Relaxed structures from a DFT study of interstitial Li at the Frank partial of interstitial type in Si (Fd-3m)

They can include metastable forms and reference structures, such as a clean host or a free molecule. Learned potentials proposed many of the starting structures, and made any amorphous part.

The defect in the dipole's cell (LiSi624, charge +1), relaxed in r2SCAN:
625
Lattice="20.0514 -20.3168 -0.0005 20.2121 20.3168 -0.0013 0 0 15.3992" pbc="T T T"
Si 25.36 -12.389 0.02
Si 18.648 -9.756 0.018
Si 14.113 -9.166 0.003
Si 20.896 -9.008 0.039
Si 14.132 -6.774 0.042
Si 25.557 6.787 0.041
Si 18.796 9.02 0.038
Si 25.577 9.179 0.001
Si 21.044 9.769 0.017
Si 14.333 12.399 0.018
Si 25.372 -10.046 0.058
Si 27.656 -9.517 0.102
Si 27.649 -7.135 0.119
Si 20.919 -6.657 0.079
Si 29.914 -6.556 0.13
Si 23.198 -5.969 0.1
Si 16.366 -5.899 0.067
Si 23.239 -3.593 0.14
Si 16.379 -3.519 0.118
Si 11.799 -2.814 0.119
Si 18.657 -2.738 0.128
Si 21.031 2.751 0.128
Si 27.887 2.826 0.119
Si 23.308 3.532 0.117
Si 16.449 3.604 0.14
Si 23.323 5.912 0.066
Si 16.492 5.98 0.1
Si 9.776 6.563 0.131
Si 18.77 6.669 0.079
Si 12.04 7.144 0.119
Si 12.035 9.526 0.102
Si 14.319 10.055 0.058
Si 29.928 -4.158 0.176
Si 25.525 -2.885 0.167
Si 18.706 -0.366 0.192
Si 20.981 0.379 0.192
Si 14.163 2.895 0.167
Si 9.759 4.166 0.176
Si 25.511 -0.463 0.28
Si 14.174 0.473 0.28
Si 11.914 -0.296 0.425
Si 27.77 0.306 0.424
Si 8.304 -1.341 1.47
Si 31.296 1.349 1.469
Si 6.016 -1.136 1.595
Si 33.568 1.18 1.606
Si 19.775 -19.151 1.75
Si 35.832 -2.019 1.728
Si 33.708 -1.122 1.655
Li 35.806 0.379 1.708
Si 5.96 1.125 1.653
Si 3.852 1.959 1.736
Si 37.853 2.001 1.73
Si 22.1 18.346 1.728
Si 19.954 19.156 1.747
Si 17.567 -15.977 1.834
Si 6.388 -4.77 1.838
Si 8.505 -3.637 1.838
Si 31.176 3.658 1.839
Si 33.303 4.781 1.836
Si 22.135 16.004 1.832
Si 24.122 -16.058 1.867
Si 19.766 -15.197 1.852
Si 13.077 -13.208 1.866
Si 26.443 -13.249 1.944
Si 19.757 -12.866 1.896
Si 15.262 -12.232 1.887
Si 21.992 -12.14 1.918
Si 15.271 -9.874 1.925
Si 10.806 -9.577 1.89
Si 17.499 -9.018 1.946
Si 10.854 -7.198 1.887
Si 33.312 -4.74 1.897
Si 35.616 -4.308 1.869
Si 6.366 4.742 1.896
Si 28.834 7.211 1.886
Si 22.192 9.03 1.945
Si 28.884 9.59 1.889
Si 24.42 9.887 1.923
Si 17.706 12.152 1.918
Si 24.431 12.244 1.885
Si 19.94 12.88 1.896
Si 26.613 13.221 1.864
Si 13.245 13.251 1.944
Si 19.941 15.211 1.852
Si 28.737 -10.438 2.031
Si 22.009 -9.805 1.961
Si 24.285 -9.18 1.985
Si 30.993 -7.493 2.041
Si 24.303 -6.816 2.022
Si 17.516 -6.656 1.988
Si 26.583 -6.2 2.047
Si 12.975 -6.034 1.97
Si 19.778 -5.881 2.007
Si 12.966 -3.596 2.034
Si 19.809 -3.517 2.049
Si 15.225 -2.737 2.05
Si 24.461 2.749 2.05
Si 19.879 3.53 2.049
Si 26.721 3.609 2.035
Si 19.912 5.893 2.007
Si 26.713 6.046 1.969
Si 13.106 6.209 2.047
Si 22.173 6.669 1.987
Si 15.385 6.827 2.021
Si 8.694 7.499 2.041
Si 15.407 9.191 1.985
Si 17.682 9.817 1.96
Si 10.952 10.444 2.031
Si 26.616 -3.792 2.083
Si 28.895 -3.152 2.136
Si 22.096 -2.786 2.068
Si 22.119 -0.41 2.125
Si 17.567 0.422 2.124
Si 17.592 2.798 2.068
Si 10.792 3.157 2.136
Si 13.069 3.801 2.083
Si 15.302 -0.341 2.177
Si 24.384 0.354 2.177
Si 28.799 -0.716 2.427
Si 10.879 0.719 2.424
Si 8.829 -0.07 3.333
Si 30.847 0.072 3.349
Si 5.041 -1.929 3.542
Si 32.525 -1.589 3.585
Si 2.888 -1.159 3.645
Si 7.158 1.596 3.573
Si 34.645 1.945 3.555
Si 20.774 -18.336 3.681
Si 36.849 -1.147 3.663
Si 2.857 1.154 3.661
Si 36.848 1.206 3.703
Si 18.938 18.353 3.672
Si 20.838 -15.994 3.774
Si 23.055 -15.258 3.796
Si 16.467 -15.224 3.766
Si 16.431 -12.901 3.808
Si 23.081 -12.944 3.841
Si 18.645 -12.096 3.826
Si 11.953 -10.235 3.816
Si 9.706 -6.544 3.801
Si 5.184 -4.218 3.754
Si 9.728 -4.153 3.786
Si 32.241 -3.877 3.822
Si 7.447 3.882 3.818
Si 29.956 4.167 3.791
Si 34.509 4.237 3.753
Si 29.982 6.558 3.802
Si 32.119 7.717 3.795
Si 27.737 10.247 3.815
Si 21.051 12.11 3.825
Si 27.784 12.611 3.794
Si 16.614 12.95 3.842
Si 23.263 12.917 3.806
Si 23.229 15.239 3.764
Si 16.65 15.264 3.807
Si 18.863 16.009 3.771
Si 25.36 -12.389 3.87
Si 25.372 -10.045 3.908
Si 18.648 -9.756 3.868
Si 14.113 -9.166 3.853
Si 20.896 -9.007 3.889
Si 14.132 -6.774 3.892
Si 20.919 -6.657 3.929
Si 23.198 -5.969 3.95
Si 16.366 -5.9 3.917
Si 23.323 5.912 3.916
Si 16.492 5.98 3.95
Si 18.77 6.669 3.928
Si 25.557 6.787 3.891
Si 18.796 9.02 3.888
Si 25.577 9.179 3.851
Si 21.044 9.769 3.867
Si 14.319 10.055 3.908
Si 14.333 12.399 3.871
Si 27.656 -9.517 3.952
Si 27.65 -7.135 3.969
Si 29.914 -6.556 3.982
Si 29.928 -4.158 4.028
Si 23.239 -3.593 3.99
Si 16.379 -3.519 3.968
Si 25.525 -2.883 4.018
Si 11.798 -2.814 3.969
Si 18.657 -2.738 3.978
Si 18.706 -0.366 4.042
Si 20.981 0.378 4.042
Si 21.031 2.751 3.978
Si 27.887 2.826 3.97
Si 14.163 2.895 4.017
Si 23.308 3.532 3.968
Si 16.448 3.604 3.99
Si 9.759 4.166 4.026
Si 9.776 6.563 3.981
Si 12.04 7.144 3.969
Si 12.035 9.526 3.953
Si 25.512 -0.461 4.13
Si 14.173 0.473 4.129
Si 11.914 -0.296 4.275
Si 27.771 0.309 4.277
Si 8.303 -1.341 5.32
Si 31.389 1.355 5.326
Si 6.016 -1.137 5.445
Si 33.73 -1.116 5.51
Si 5.959 1.125 5.503
Si 33.676 1.144 5.46
Si 19.769 -19.15 5.6
Si 35.839 -1.945 5.587
Si 3.851 1.959 5.588
Si 37.847 2.005 5.631
Si 22.092 18.347 5.577
Si 19.944 19.156 5.598
Si 24.122 -16.058 5.718
Si 17.566 -15.973 5.689
Si 19.765 -15.195 5.704
Si 13.079 -13.209 5.716
Si 19.757 -12.864 5.747
Si 15.262 -12.23 5.737
Si 10.806 -9.578 5.74
Si 10.854 -7.198 5.736
Si 6.387 -4.77 5.688
Si 33.327 -4.732 5.749
Si 35.622 -4.247 5.719
Si 8.505 -3.637 5.688
Si 31.185 3.651 5.689
Si 6.366 4.742 5.746
Si 33.304 4.781 5.69
Si 28.834 7.21 5.737
Si 28.884 9.59 5.739
Si 24.431 12.244 5.735
Si 19.939 12.882 5.745
Si 26.613 13.221 5.714
Si 19.939 15.214 5.702
Si 22.133 16.005 5.682
Si 26.443 -13.248 5.794
Si 21.992 -12.139 5.768
Si 15.271 -9.873 5.774
Si 22.01 -9.804 5.811
Si 24.286 -9.178 5.835
Si 17.5 -9.017 5.796
Si 17.516 -6.656 5.838
Si 12.975 -6.034 5.82
Si 26.714 6.046 5.819
Si 22.173 6.669 5.837
Si 22.192 9.03 5.795
Si 15.407 9.191 5.835
Si 17.682 9.816 5.811
Si 24.42 9.887 5.773
Si 17.705 12.151 5.77
Si 13.248 13.258 5.795
Si 28.739 -10.437 5.881
Si 30.997 -7.49 5.891
Si 24.305 -6.815 5.871
Si 26.585 -6.198 5.897
Si 19.778 -5.881 5.857
Si 26.619 -3.79 5.933
Si 12.965 -3.596 5.884
Si 19.809 -3.517 5.899
Si 22.097 -2.786 5.918
Si 15.225 -2.737 5.899
Si 24.462 2.749 5.899
Si 17.592 2.799 5.917
Si 19.879 3.53 5.899
Si 26.721 3.609 5.885
Si 13.069 3.801 5.933
Si 19.912 5.893 5.857
Si 13.106 6.209 5.897
Si 15.385 6.827 5.871
Si 8.695 7.5 5.891
Si 10.953 10.447 5.881
Si 28.897 -3.146 5.987
Si 22.12 -0.41 5.975
Si 15.302 -0.341 6.027
Si 17.567 0.422 5.974
Si 24.385 0.354 6.028
Si 10.791 3.157 5.986
Si 28.81 -0.707 6.274
Si 10.879 0.718 6.274
Si 8.829 -0.071 7.182
Si 30.86 0.082 7.187
Si 5.038 -1.929 7.391
Si 32.53 -1.586 7.429
Si 7.159 1.597 7.422
Si 34.654 1.945 7.402
Si 20.771 -18.339 7.532
Si 2.883 -1.159 7.493
Si 36.849 -1.146 7.509
Si 2.855 1.154 7.511
Si 36.803 1.166 7.508
Si 18.933 18.351 7.528
Si 20.837 -15.997 7.624
Si 23.053 -15.258 7.645
Si 16.464 -15.22 7.62
Si 5.184 -4.218 7.604
Si 9.728 -4.154 7.636
Si 29.961 4.165 7.638
Si 34.51 4.234 7.605
Si 32.119 7.717 7.644
Si 27.784 12.611 7.644
Si 23.228 15.24 7.613
Si 16.645 15.272 7.646
Si 18.861 16.009 7.622
Si 16.43 -12.899 7.659
Si 23.081 -12.945 7.69
Si 25.36 -12.389 7.719
Si 18.645 -12.095 7.676
Si 11.953 -10.235 7.666
Si 18.648 -9.755 7.718
Si 14.113 -9.166 7.702
Si 20.897 -9.006 7.739
Si 14.132 -6.773 7.741
Si 9.706 -6.545 7.652
Si 32.243 -3.872 7.669
Si 7.447 3.883 7.668
Si 29.984 6.556 7.651
Si 25.558 6.787 7.741
Si 18.796 9.02 7.739
Si 25.577 9.179 7.701
Si 21.044 9.77 7.716
Si 27.738 10.246 7.665
Si 21.05 12.111 7.674
Si 14.334 12.4 7.72
Si 23.263 12.918 7.656
Si 16.613 12.958 7.69
Si 25.372 -10.045 7.758
Si 27.656 -9.516 7.802
Si 27.651 -7.134 7.819
Si 20.92 -6.656 7.779
Si 29.914 -6.554 7.831
Si 23.199 -5.968 7.8
Si 16.366 -5.899 7.766
Si 23.24 -3.592 7.84
Si 16.379 -3.519 7.817
Si 11.798 -2.815 7.819
Si 18.657 -2.738 7.828
Si 21.031 2.751 7.828
Si 27.89 2.826 7.819
Si 23.309 3.532 7.817
Si 16.448 3.604 7.84
Si 23.324 5.912 7.766
Si 16.492 5.98 7.8
Si 9.776 6.564 7.831
Si 18.77 6.669 7.779
Si 12.04 7.145 7.819
Si 12.036 9.527 7.802
Si 14.32 10.057 7.758
Si 29.931 -4.156 7.876
Si 25.526 -2.883 7.867
Si 18.706 -0.366 7.892
Si 20.981 0.379 7.892
Si 14.163 2.895 7.867
Si 9.759 4.166 7.876
Si 25.515 -0.461 7.979
Si 14.174 0.473 7.979
Si 11.914 -0.296 8.125
Si 27.775 0.309 8.125
Si 8.302 -1.341 9.169
Si 31.388 1.354 9.173
Si 6.014 -1.137 9.294
Si 33.674 1.148 9.303
Si 19.754 -19.147 9.448
Si 35.844 -1.949 9.433
Si 33.736 -1.113 9.354
Si 5.96 1.125 9.352
Si 3.853 1.959 9.435
Si 37.822 1.986 9.428
Si 22.093 18.348 9.428
Si 19.947 19.159 9.446
Si 17.565 -15.989 9.534
Si 6.387 -4.77 9.538
Si 8.505 -3.637 9.537
Si 31.187 3.65 9.539
Si 33.304 4.784 9.539
Si 22.133 16.006 9.532
Si 24.122 -16.058 9.567
Si 19.76 -15.198 9.552
Si 13.079 -13.207 9.567
Si 26.444 -13.249 9.643
Si 19.756 -12.867 9.596
Si 15.261 -12.227 9.586
Si 21.991 -12.14 9.618
Si 15.271 -9.871 9.624
Si 10.807 -9.579 9.591
Si 17.5 -9.016 9.646
Si 10.855 -7.199 9.586
Si 33.328 -4.732 9.596
Si 35.623 -4.248 9.567
Si 6.366 4.742 9.596
Si 28.836 7.21 9.586
Si 22.192 9.031 9.645
Si 28.885 9.589 9.589
Si 24.42 9.887 9.623
Si 17.704 12.155 9.617
Si 24.43 12.244 9.584
Si 19.939 12.882 9.595
Si 26.613 13.221 9.564
Si 13.248 13.259 9.644
Si 19.939 15.213 9.551
Si 28.739 -10.437 9.73
Si 22.01 -9.805 9.66
Si 24.285 -9.179 9.685
Si 30.997 -7.49 9.74
Si 24.305 -6.815 9.721
Si 17.516 -6.655 9.687
Si 26.585 -6.197 9.747
Si 12.975 -6.034 9.67
Si 19.778 -5.88 9.707
Si 12.966 -3.597 9.734
Si 19.809 -3.517 9.749
Si 15.226 -2.737 9.749
Si 24.463 2.749 9.749
Si 19.879 3.53 9.749
Si 26.723 3.609 9.734
Si 19.912 5.893 9.706
Si 26.715 6.046 9.669
Si 13.106 6.209 9.747
Si 22.173 6.669 9.687
Si 15.385 6.828 9.721
Si 8.695 7.5 9.741
Si 15.407 9.191 9.685
Si 17.682 9.819 9.66
Si 10.953 10.447 9.731
Si 26.62 -3.79 9.782
Si 28.898 -3.146 9.836
Si 22.097 -2.786 9.767
Si 22.12 -0.41 9.824
Si 17.568 0.422 9.824
Si 17.592 2.798 9.767
Si 10.792 3.157 9.836
Si 13.069 3.801 9.783
Si 15.302 -0.341 9.877
Si 24.386 0.354 9.876
Si 28.812 -0.707 10.125
Si 10.879 0.719 10.124
Si 8.829 -0.071 11.031
Si 30.863 0.083 11.035
Si 5.04 -1.929 11.242
Si 34.653 1.944 11.25
Si 32.532 -1.586 11.271
Si 2.885 -1.159 11.343
Si 36.803 1.166 11.327
Si 7.159 1.597 11.273
Si 20.774 -18.339 11.372
Si 36.849 -1.146 11.355
Si 2.857 1.154 11.359
Si 18.934 18.351 11.374
Si 20.838 -15.997 11.471
Si 23.054 -15.258 11.494
Si 16.464 -15.219 11.46
Si 16.43 -12.899 11.506
Si 23.081 -12.945 11.539
Si 18.645 -12.095 11.524
Si 11.954 -10.236 11.517
Si 9.706 -6.544 11.501
Si 5.184 -4.218 11.453
Si 9.728 -4.153 11.486
Si 32.243 -3.872 11.517
Si 7.447 3.882 11.517
Si 29.961 4.165 11.486
Si 34.511 4.233 11.453
Si 29.984 6.555 11.501
Si 32.12 7.715 11.496
Si 27.737 10.247 11.514
Si 21.051 12.11 11.523
Si 27.784 12.611 11.493
Si 23.263 12.918 11.505
Si 16.613 12.957 11.54
Si 23.229 15.24 11.462
Si 16.646 15.271 11.493
Si 18.862 16.009 11.471
Si 25.36 -12.389 11.569
Si 25.372 -10.045 11.607
Si 18.648 -9.755 11.567
Si 14.113 -9.166 11.553
Si 20.897 -9.007 11.588
Si 14.132 -6.773 11.592
Si 20.92 -6.656 11.628
Si 23.198 -5.968 11.649
Si 16.366 -5.899 11.616
Si 23.324 5.912 11.616
Si 16.492 5.98 11.649
Si 18.77 6.669 11.628
Si 25.557 6.787 11.59
Si 18.796 9.02 11.587
Si 25.577 9.179 11.551
Si 21.044 9.77 11.566
Si 14.319 10.057 11.608
Si 14.334 12.401 11.569
Si 27.656 -9.517 11.652
Si 27.651 -7.134 11.668
Si 29.915 -6.554 11.68
Si 29.931 -4.157 11.725
Si 23.24 -3.592 11.689
Si 16.379 -3.519 11.667
Si 25.526 -2.883 11.716
Si 11.799 -2.815 11.669
Si 18.657 -2.738 11.678
Si 18.707 -0.366 11.742
Si 20.981 0.378 11.741
Si 21.031 2.751 11.678
Si 27.89 2.826 11.669
Si 14.163 2.895 11.717
Si 23.309 3.532 11.667
Si 16.449 3.604 11.689
Si 9.759 4.166 11.726
Si 9.776 6.564 11.681
Si 12.04 7.145 11.668
Si 12.036 9.527 11.652
Si 25.513 -0.462 11.828
Si 14.174 0.473 11.829
Si 11.915 -0.296 11.974
Si 27.771 0.31 11.971
Si 8.305 -1.341 13.019
Si 31.394 1.356 13.023
Si 6.017 -1.136 13.143
Si 33.733 -1.115 13.199
Si 5.96 1.125 13.203
Si 33.682 1.145 13.155
Si 37.85 2.01 13.22
Si 19.77 -19.15 13.294
Si 35.841 -1.947 13.278
Si 3.852 1.959 13.285
Si 22.094 18.347 13.278
Si 19.946 19.156 13.293
Si 24.123 -16.058 13.416
Si 17.568 -15.971 13.378
Si 19.766 -15.194 13.4
Si 13.081 -13.211 13.418
Si 19.758 -12.864 13.445
Si 15.262 -12.23 13.436
Si 10.806 -9.577 13.44
Si 10.854 -7.198 13.436
Si 6.388 -4.77 13.387
Si 33.328 -4.731 13.444
Si 35.624 -4.248 13.415
Si 8.505 -3.637 13.387
Si 31.186 3.652 13.389
Si 6.366 4.742 13.446
Si 33.306 4.778 13.389
Si 28.834 7.211 13.434
Si 28.884 9.59 13.438
Si 24.431 12.244 13.434
Si 19.939 12.881 13.445
Si 26.613 13.221 13.413
Si 19.94 15.212 13.399
Si 22.134 16.006 13.382
Si 26.443 -13.249 13.493
Si 21.992 -12.139 13.467
Si 15.271 -9.873 13.474
Si 22.01 -9.804 13.51
Si 24.285 -9.179 13.535
Si 17.5 -9.017 13.495
Si 17.516 -6.656 13.537
Si 12.975 -6.033 13.52
Si 26.714 6.047 13.519
Si 22.173 6.669 13.537
Si 22.192 9.031 13.495
Si 15.407 9.19 13.534
Si 17.682 9.816 13.509
Si 24.42 9.887 13.473
Si 17.706 12.151 13.465
Si 13.249 13.259 13.493
Si 28.738 -10.437 13.58
Si 30.997 -7.49 13.589
Si 24.304 -6.816 13.571
Si 26.584 -6.199 13.596
Si 19.778 -5.881 13.556
Si 26.617 -3.792 13.632
Si 12.966 -3.596 13.584
Si 19.809 -3.517 13.599
Si 22.097 -2.786 13.617
Si 15.226 -2.737 13.599
Si 24.462 2.749 13.599
Si 17.592 2.799 13.617
Si 19.879 3.53 13.598
Si 26.722 3.61 13.582
Si 13.07 3.801 13.632
Si 19.912 5.893 13.556
Si 13.106 6.209 13.596
Si 15.385 6.827 13.571
Si 8.695 7.5 13.591
Si 10.953 10.447 13.58
Si 28.895 -3.151 13.684
Si 22.12 -0.41 13.674
Si 15.302 -0.341 13.727
Si 17.568 0.422 13.674
Si 24.385 0.354 13.726
Si 10.792 3.157 13.685
Si 28.798 -0.713 13.969
Si 10.879 0.719 13.973
Si 8.83 -0.07 14.882
Si 30.848 0.072 14.869
Si 5.042 -1.929 15.09
Si 32.526 -1.588 15.114
Si 36.865 1.203 15.127
Si 7.159 1.597 15.122
Si 34.66 1.931 15.111
Si 20.772 -18.336 15.225
Si 2.888 -1.159 15.192
Si 36.858 -1.15 15.196
Si 2.856 1.155 15.209
Si 18.944 18.349 15.229
Si 20.838 -15.995 15.321
Si 23.055 -15.258 15.344
Si 16.466 -15.225 15.313
Si 5.185 -4.218 15.303
Si 9.728 -4.153 15.336
Si 29.957 4.17 15.332
Si 34.513 4.226 15.305
Si 29.982 6.56 15.35
Si 32.119 7.718 15.343
Si 27.784 12.611 15.343
Si 23.229 15.239 15.312
Si 16.651 15.263 15.334
Si 18.865 16.006 15.322
Si 16.431 -12.903 15.356
Si 23.081 -12.945 15.389
Si 18.645 -12.097 15.374
Si 11.953 -10.234 15.366
Si 9.706 -6.544 15.351
Si 32.241 -3.875 15.365
Si 7.447 3.882 15.367
Si 27.737 10.247 15.364
Si 21.051 12.11 15.373
Si 16.614 12.949 15.388
Si 23.264 12.917 15.355
